Formula & Symmetry & System & Method & Frequency ω at which the normalized cumulative κ_L reaches 50% [cm⁻¹] & Frequency ω at which the normalized cumulative κ_L reaches 90% [cm⁻¹] \\
\hline
Rb₂Cd(SeO₃)₂ & R3̄m, No. 166 & temp. 300 K & r²SCAN & 44 & 189 \\